First-principles data

amorphous Hf2Si2O5N2, reaction Hf-O + HCl → Hf-Cl + H-O of one molecule with one Hf-O bond, at one 2.24 Å bond picked for a low transition state, with the attacked Hf bonded to 3 O and 2 N, and the leaving O to 1 Si and 2 Hf at angles of 110° and 112° to the bond / rev-vdW-DF2 on r2SCAN+rVV10 geometries (remark: the same calculation in r2SCAN+rVV10 missed its lab check on reaction energies; a learned potential made the glass; other bonds change too; the search is unsure in glasses with a metal; the molecule falls apart with no barrier; the attacked bond doesn't fully break; includes a lasting rearrangement of the glass) / energy change on reaction, starting from the free gas and the gas-free glass (negative when favoured): -0.46 eV
the reaction CH2CHCHO* → CH2CHCO* + H* on Ni(111) / r2SCAN+rVV10//rev-vdW-DF2 (remark: not checked against measurements) / Δ<sub>r</sub>E for separately adsorbed species: 0.08 eV
a-GeSe<sub>2</sub>, reaction Ge-Se + HBr → Ge-Br + H-Se of one molecule with one Ge-Se bond, breaking one 2.39 Å bond, chosen for its low saddle-point energy, between an attacked Ge with 4 Se ligands and a leaving Se linking 2 Ge at an angle of 103° / PBE0-D3(BJ) on r2SCAN+rVV10 geometries (remark: the same calculation in r2SCAN+rVV10 missed its lab check on reaction energies; a learned potential made the glass; counted from a lower form of the glass) / energy change on reaction, starting from the free gas and the gas-free glass (negative when favoured): -0.22 eV
surface decomposition of AlF<sub>3</sub>* to AlF<sub>2</sub>* + F* on the Al termination of Ni<sub>2</sub>Al<sub>3</sub>(10-11) / RPBE//rev-vdW-DF2 (remark: this method puts whole depositions too far uphill) / Δ<sub>r</sub>E for separately adsorbed species: 0.29 eV
amorphous carbon hydrogenated to 36 at.% H (model composition C<sub>96</sub>H<sub>54</sub>), reaction C=C + NH3 → C(NH2)-CH of one molecule with one C=C bond, at one 1.35 Å bond picked as typical, with the attacked C bonded to 3 C, and the double bond's other C to 1 H and 2 C at angles of 120° and 124° to the bond / r2SCAN+rVV10 (remark: this method missed its lab check on reaction energies; the glass is a bond-switching model) / energy change on reaction, starting from the free gas and the gas-free glass (negative when favoured): 0.73 eV
the reaction AlCl3* → AlCl2* + Cl* on Al-terminated D023-ZrAl3(110) / r2SCAN+rVV10//rev-vdW-DF2 (remark: this method puts whole depositions too far uphill) / Δ<sub>r</sub>E for separately adsorbed species: 0.03 eV
β-Si3N4(0001) with 6.0 NH2 and 6.0 NH per nm², etch step (*N)2(*NH)SiBr + HCl(g) → (*N)2(*NH)SiCl + HBr(g) (HCl replacing Br), 1.50 nm² cell / rev-vdW-DF2//r2SCAN+rVV10 (remark: not checked against measurements) / energy of the separated products relative to the separated reactants: -0.02 eV
reaction AlH(hfac)* → Al(hfac)* + H* on Al/Cu-terminated η2-CuAl(001) (axes b < c < a), hfac: hexafluoroacetylacetonate / r2SCAN+rVV10//rev-vdW-DF2 (remark: this method puts whole depositions too far uphill) / Δ<sub>r</sub>E for separately adsorbed species: 0.76 eV
the reaction Ta((CH3)3CN)(N(CH3)2)3(NH3)* → Ta((CH3)3CN)(HN(CH3)2)(N(CH3)2)2(NH2)* on N-terminated ε-TaN(10-11) / r2SCAN+rVV10//rev-vdW-DF2 (remark: this method puts whole depositions too far uphill; a pose with a barely broken bond is lower) / Δ<sub>r</sub>E for separately adsorbed species: -0.70 eV
single-silanol-terminated (101) surface of α-cristobalite SiO<sub>2</sub> with a hydroxyl density of 4.9 nm⁻², etch step (*O)2HfF2 + HF(g) → (*O)HfF3 + *OH (HF breaking the Hf-O back bond; once the site has reacted with 1 HF; Hf in place of the reacting Si atom; the site also has a dative bond to *OH), supercell cross-section 1.63 nm² / r2SCAN+rVV10 (remark: not checked against measurements; the path runs on past a lower adduct) / ΔE (separated reactants → product): -0.65 eV
the reaction Cu(Me-amd)* + H* → Cu* + HMe-amd* on Al/Cu-terminated θ-CuAl2(101), HMe-amd: N,N'-dimethylacetamidine, Me-amd: N,N'-dimethylacetamidinate / rev-vdW-DF2 (remark: this method puts whole depositions too far uphill) / Δ<sub>r</sub>E for separately adsorbed species: 0.56 eV
CH<sub>2</sub>CCH<sub>2</sub>* + O* → CH<sub>2</sub>CCH* + OH* step on the (111) surface of Pt / rev-vdW-DF2 (remark: not checked against measurements) / Δ<sub>r</sub>E for separately adsorbed species: 0.04 eV
SiH<sub>3</sub>Cl* → SiH<sub>2</sub>Cl* + H* on the Ni-terminated δ-Ni<sub>2</sub>Si(100) surface (b < a < c setting) with 5.7 Cl/nm² preadsorbed, cell cross-section 1.05 nm^2 / RPBE//rev-vdW-DF2 (remark: not checked against measurements; the layer rearranges into a higher form than its reference, and a lower one may exist) / Δ<sub>r</sub>E for separately adsorbed species: -0.08 eV
IrH(PF<sub>3</sub>)<sub>4</sub>(a) → Ir(PF<sub>3</sub>)<sub>4</sub>(a) + H(a) on the Ir(111) surface with a preadsorbed oxygen density of 5.0 atoms/nm², cell cross-section 1.61 nm^2 / rev-vdW-DF2 (remark: this method puts whole depositions too far uphill; a pose with a barely broken bond is lower; an adsorbed state may be short-lived) / Δ<sub>r</sub>E for separately adsorbed species: 0.13 eV
reaction HfH(NH2)CpCl* → HfH(NH2)Cl* + (Cp)* on Hf/N-terminated HfN(100) / RPBE//rev-vdW-DF2 (remark: this method puts whole depositions too far uphill) / Δ<sub>r</sub>E for separately adsorbed species: 0.94 eV
the reaction AlClI2* → AlI2* + Cl* on Al-terminated NiAl(100) / r2SCAN+rVV10//rev-vdW-DF2 (remark: this method puts whole depositions too far uphill; an adsorbate has partly split) / Δ<sub>r</sub>E for separately adsorbed species: -0.03 eV